DFT results

Al6CoNi3W6 in P-6 by EAM (force field) -> highest zone-centre vibration of the computed cell 295.0 cm⁻¹
Ag2Cu3Pt in Pmmm, (110) surface plane, 8.8 Å film by r2SCAN -> density of states within about 0.2 eV of the Fermi level 0.347 states/eV per atom
CaGe4In2Ir4, (001)-oriented slab, about 13 Å thick (on the ordered crystal's own axes), with Pb for the outermost Ge by r2SCAN -> work function 4.30 eV
Ga2O4Zn in Imma, neutral missing Ga atom (VGa) (4-fold site), 28-atom cell, from the pure elements by PBEsol -> formation energy 8.36 eV
AsCaCu in I41md, (110) surface plane, 4.3 Å film by r2SCAN+D3(BJ)-ATM+SOC -> electron affinity 3.69 eV
B2Cr2Ni in Immm, Pt dopant on a Ni site (PtNi), 1 in 7 by HSE06 -> substitution energy 1.14 eV
CrNbTe5 in P21/m, (100) surface plane, 8.8 Å film by HISS -> work function 5.12 eV
MnNi2Zn in Fm-3m, neutral Ni-on-Mn antisite, 32-atom cell, from the pure elements by SOGGA (remark: doubtful: it includes the strain energy of another functional's geometry) -> formation energy 0.19 eV
AtBiS in P21/m, Te dopant on an At site (TeAt), 1 in 8 by rVV10 (remark: doubtful: the moment doesn't fit the electron count, so bands are partly filled on this k-mesh) -> calculated widest gap near the Fermi level 0.897 eV, calculated gap between filled and empty levels 0.000 eV
AgCuHPS4 in P1 by r2SCAN -> bulk modulus 37 GPa
AlMo in Fd-3m, Ge dopant on an Al site (GeAl), 1 in 16 by HLE17 (remark: doubtful: the average over energy may be far from the value at the Fermi level itself, and can even change the other way) -> density of states within about 0.4 eV of the Fermi level 0.421 states/eV per atom
α-Li7N4V, neutral N-on-Li antisite (N(Li)) (next to 4 Li, 4 N and 2 V), 48-atom cell, from the pure elements by mBEEF (remark: doubtful: it includes the strain energy of another functional's geometry) -> formation energy 3.59 eV